{"compound": "rhombohedral ordered ZnSe₀.₂Te₀.₈", "space_group": "R3m", "system": "Ag_Zn (site 1 of 5), substituted fraction x = 1/20", "method": "GGA-PBEsol", "cell parameter a [Å]": 4.226, "cell parameter along the c axis [Å]": 52.10, "avg. dopant–NN distance (4 neighbors) [Å]": 2.686, "change in average atomic volume [%]": 0.270}
{"compound": "rhombohedral C (carbon)", "space_group": "R3̄m", "method": "rev-vdW-DF2", "cell parameter a [Å]": 2.466, "cell parameter along the c axis [Å]": 20.36, "crystal density [g/cm^3]": 2.233, "average nearest-neighbor distance ⟨d_NN⟩ [Å]": 1.424, "average spacing between adjacent layers [Å]": 3.392, "measured": "C (hexagonal, P63/mmc): density = 2.25 g/cm³ (293 K)"}